According to vdW-DF2, SiH3(NEt2) adsorbed on TiN(111), with a full layer of NH in the places of the next N (1.08 intact molecules per nm²) (remark: not checked against measurements; an idealized termination) has an adsorption energy, defined as E(adsorbate/surface) − E(surface) − E(free adsorbate) of -0.52 eV.

At the r2SCAN level, the Mg-S complex formed by replacing two Cu atoms with one Mg and one S in Cu (Fm-3m) (supercell size: 108 sites) shows a distance between the magnesium and sulfur atoms in the most energetically favorable arrangement found of 2.63 Å.